Relaxed structures from a DFT study of the aqueous cleavage of the Ti-O bond of Ti(OH)3-OTi(OH)3 (a cluster model of TiO2) by water (helped by NH3); 3 further explicit waters, hydrolysis

They can include metastable forms and fragments. Learned potentials proposed many of the starting structures.

The reactants' complex (17 H, 1 N, 11 O and 2 Ti atoms, singlet), relaxed in B3LYP-D4 in a continuum of water:
31
pbc="F F F"
O -0.55 2.568 -0.538
Ti -0.345 1.637 1.175
O -1.098 2.659 2.257
O 1.577 1.713 1.134
O -1.388 0.143 0.5
Ti -1.416 -0.913 -0.915
O -1.054 -2.559 -0.062
O -3.077 -1.427 -1.655
O 0.156 -0.815 -1.918
O 1.179 1.712 -2.437
N 2.262 -0.774 0.028
O -1.954 0.96 -2.092
O 0.716 -2.26 1.919
O 0.061 0.181 2.877
H 0.621 2.113 -1.719
H -0.739 3.517 -0.518
H 2.05 1.853 1.968
H -1.516 1.696 -1.571
H -3.435 -2.286 -1.387
H 0.477 0.063 -2.238
H 2.079 1.705 -2.078
H 1.999 -1.458 0.76
H 1.593 -0.883 -0.765
H 2.141 0.191 0.426
H 3.224 -0.926 -0.285
H -2.907 1.134 -2.048
H -1.03 -3.379 -0.58
H 0.764 -3.021 2.517
H 0.036 -2.484 1.226
H -0.718 0.077 3.443
H 0.292 -0.737 2.574

The reactants' complex (17 H, 1 N, 11 O and 2 Ti atoms, singlet), relaxed in B3LYP-D4 in a continuum of water:
31
pbc="F F F"
O 1.174 -0.482 2.393
Ti 0.207 -1.584 1.193
O -1.088 -2.268 2.342
O -0.689 -2.647 -0.542
O -0.837 -0.181 0.539
Ti -1.718 0.801 -0.687
O -1.452 2.452 0.298
O -3.59 0.94 -0.478
O -0.762 1.67 -2.134
O 1.369 -3.061 1.239
N 1.043 2.157 1.45
O 1.779 1.631 -1.275
O -1.905 -0.762 -1.849
O 1.645 -0.951 -0.457
H -1.587 3.305 -0.139
H -0.914 -3.114 2.782
H -0.06 -3.143 -1.087
H 0.865 1.723 -1.67
H -4.099 0.226 -0.89
H 1.787 -3.488 0.477
H 2.04 -0.787 2.703
H 1.367 2.881 2.097
H 1.62 2.153 0.594
H 1.107 1.21 1.894
H 0.055 2.344 1.138
H -0.753 1.157 -2.956
H 2.405 1.803 -1.993
H -2.121 -0.742 -2.791
H -1.155 -1.993 -1.157
H 2.553 -1.248 -0.297
H 1.714 -0.001 -0.74
